First-principles data

r²SCAN predicts that an O atom (bonded to 2 In and 1 Zn; 3.22 Å from the defect) at an O vacancy (charge 0; the missing O was bonded to 2 In and 2 Zn; nearest metals Zn at 1.5 Å, In at 1.9 Å, In at 2.0 Å, Zn at 2.9 Å and Zn at 3.5 Å) in amorphous oxide with a metal composition of In:Ga:Zn = 5:1:3 (remark: such values missed their lab check; a learned potential made the glass; the structure isn't a minimum in HSE06) has a ¹⁷O C_Q of 5.14 MHz and an EFG tensor asymmetry of 0.52.
BEEF-vdW + harmonic transition-state theory on rescaled rev-vdW-DF2 geometries and vibrations predicts that O migration toward the Sc-terminated (010) face of ScSi from below (c shortest, b longest, most weakly held atom of an adsorbed O layer, 5.2 atoms per nm² (3 per cell), remainder left on the surface, deeper minimum (2.15–4.3 Å) to shallower minimum (≤ 2.15 Å), both lowest-energy sites) (remark: not checked against measurements; metastable, as a structure with a displaced host atom lies lower; rough, as the saddle is mainly a motion of other atoms; the saddle leads to a state with a displaced host atom) has a decadic logarithm of the 200 °C rate coefficient in s⁻¹ of 5.1, a decadic logarithm of the 300 °C rate coefficient in s⁻¹ of 6.5 and a decadic logarithm of the 400 °C rate coefficient in s⁻¹ of 7.5.
HISS + transition-state theory with r2SCAN prefactors gives Cl interstitial in an amorphous In-Ga mixed oxide (In:Ga = 1:2 by moles of metal) (site mean) (remark: a learned potential made the glass; not checked against measurements; a lower hop is often missed; one hop doesn't show how mobile it is) a log10 of the Cl hopping rate in s⁻¹ over the lowest barrier, charge state -1, at 100 °C of -8.3, a log10 of the Cl hopping rate in s⁻¹ over the lowest barrier, charge state -1, at 250 °C of -2.2 and a log10 of the Cl hopping rate in s⁻¹ over the lowest barrier, charge state -1, at 400 °C of 1.2.
r²SCAN predicts that a substitutional Ni impurity at the Y site in orthorhombic F₃Y (remark: this charge state isn't settled) has a nearest-neighbor Ni-F distance (charge state +3) of 1.77 Å, a displacement of Ni from the lattice site in charge state +3 of 0.62 Å, a nearest-neighbor Ni-F distance (charge state +2) of 1.77 Å, a displacement of Ni from the lattice site in charge state +2 of 0.63 Å, a nearest-neighbor Ni-F distance (charge state +1) of 1.79 Å and a displacement of Ni from the lattice site in charge state +1 of 0.57 Å.
LAK on r2SCAN geometries predicts that an O atom (bonded to 3 Ga at 1.85 to 1.89 Å) (the highest in coupling of 4 such) in amorphous gallium-zinc oxide (5:1 Ga:Zn) (pristine, quenched model 8) (remark: such values missed their lab check; a learned potential made the glass) has a ¹⁷O C_Q of 5.34 MHz.
harmonic transition-state theory on rev-vdW-DF2 predicts that Rh(Me-amd)(CO)₂(ads) → Rh(CH₃NC(CH₃)NCH₂)(CO)₂(ads) + H(ads) on the Rh(111) surface precovered with 7.6 CO per nm² (1.57 nm² cell, Me-amd: N,N'-dimethylacetamidinate) (remark: this method missed its lab check on clean surfaces' barriers; any barrier to entering the layer is left out; may be too fast, as any rise to the separated fragments isn't counted) has a decadic logarithm of the reactive sticking coefficient at 300 °C in the absence of blocking by the layer of 0.0.
HISS predicts that a substitutional Y impurity at the Ge site in alpha-quartz GeO₂ (#152) (net spin moment: 2 μB for charge +1, 1 μB for charge 0) (remark: it has rearranged away from the named sites; the same atoms are lower as another defect; the spin is unsure; one vibration describes it poorly; such values missed their lab check) has a S (q = +1, from the q = 0 geometry) of 81, a 1D effective phonon energy ħΩ, charge +1, +1/0 CCD of 16 meV, a S (q = 0, from the q = +1 geometry) of 99, a 1D effective phonon energy ħΩ, charge 0, +1/0 CCD of 18 meV and a luminescence band width at 0 K for capture of an electron by the defect with charge +1 of 0.45 eV.
r²SCAN gives H interstitial in an amorphous In-W mixed oxide (In:W = 14:1 by moles of metal) (site mean) (remark: a learned potential made the glass; not checked against measurements; in r2SCAN it would probably ionise first at most sites) a lowest barrier for a single H hop between metal atoms, charge state -1 of 0.92 eV.
HSE06 gives interstitial hydrogen near the GeO₂/Ge(111) heterointerface (2.2 Å from interface 1 in a-GeO₂, bonded to 1 O for q = +1 and to 1 O for q = -1) (remark: one site in one model; a metastable level; the H stays a proton, with its electrons on the stack's own atoms; this method missed its lab check) an E(0/-1) − EV, with EV of Ge of 0.50 eV, a separation of the Ge conduction-band bottom from the 0/-1 charge-state transition level, E_CBM − ε of 0.16 eV, a 0/-1 CTL referenced to the VBM of amorphous GeO₂ of 3.86 eV and a (0/-1) charge transition level below the CBM of amorphous GeO₂ of 1.32 eV.
BEEF-vdW + harmonic transition-state theory on rescaled rev-vdW-DF2 geometries and vibrations predicts that outward H diffusion at the mixed Mo/Si-terminated (110) surface of tetragonal MoSi₂ (without tunnelling corrections, from the most favourable site 2.15–4.3 Å deep to the most favourable one in the first 2.15 Å below the surface, 1.9 H atoms/nm²) (remark: not checked against measurements) has a decadic logarithm of the 200 °C rate coefficient in s⁻¹ of 8.1, a decadic logarithm of the 300 °C rate coefficient in s⁻¹ of 9.0 and a decadic logarithm of the 400 °C rate coefficient in s⁻¹ of 9.6.
DD-PBE0 + transition-state theory with r2SCAN prefactors predicts that H interstitial in 4:1:1 (In:Ga:Sn) amorphous In-Ga-Sn oxide (mean over samples) (remark: a learned potential made the glass; the activation energy is too high, to judge by measurements on In-Ga-Zn oxides) has an activation energy of the defect's diffusivity at charge +1, 100 to 400 °C of 1.36 eV.
r²SCAN gives HfO₂:Gd (Pca2₁, 6.25% cation-site substitution, 1.56% of O sites vacant for charge balance) ((111) film, 0% biaxial strain, Hf₃₀Gd₂O₆₃ SQS cell, homogeneous polarization switching with polar and spacer layers interchanged) (remark: not checked against measurements) a transition-state energy for polarization switching, relative to the initial polar state of 65.1 meV per formula unit, an energy of the polarization-reversed state with respect to the starting state, for a fixed dopant arrangement of 17.8 meV per formula unit and a spontaneous polarization Ps (half the switched charge along c) of 46.8 μC/cm2.
PBEsol on HSE06 geometries predicts that a defect pair of a substitutional Zn impurity at the Sn site and a H interstitial in rutile O₂Sn (#136) (charge 0, spin 1/2, about C1 symmetry, nucleus: Sn with 6 O at 2.05 to 2.08 Å, 4.8 Å from the atom with the most spin) (remark: the isotropic part lacks core polarization) has an isotropic component of the tin-119 hyperfine tensor of 24.9 MHz and an anisotropic part (A∥ − a)/2 of the ¹¹⁹Sn hyperfine interaction of -0.36 MHz.
harmonic transition-state theory on RPBE//rev-vdW-DF2 gives loss of a (CH₃)₃CN ligand from adsorbed Mo((CH₃)₃CN)2Cl₂ to give adsorbed Mo((CH₃)₃CN)Cl₂ and adsorbed (CH₃)₃CN on Mo(110) carrying 11.4 Si per nm² (supercell area of 1.75 nm²) (remark: the barrier may be too high, as the path starts above the reactants' lowest state; the surface itself rearranges; may be too fast, as any rise to the separated fragments isn't counted) a log10 of the reactive sticking probability at 300 °C of -20.1.
r2SCAN+rVV10 predicts that a 2-atom Sb cluster on monolayer 1T-PtSe2 (lowest heaped or upright form) has a minimum Sb–Sb distance within the cluster of 2.49 Å, a shortest interatomic distance to Se in the surface of 3.59 Å, a Bader charge transfer from the cluster to the support (positive when the cluster loses electrons) of 0.07 e, a total Hirshfeld spin moment of the cluster of 0.0 Bohr magnetons and a binding energy of the cluster to the surface, relative to the free cluster in the same frozen geometry (positive if bound) of 0.31 eV.
r²SCAN predicts that antipolar orthorhombic (Pbca) HfO2 with S on 6.25% of the anion sites (Hf₃₂O₆₀S₄ supercell, zero stress) (remark: not checked against measurements) has a ΔE vs. Pca2_1 of -31.0 meV per formula unit.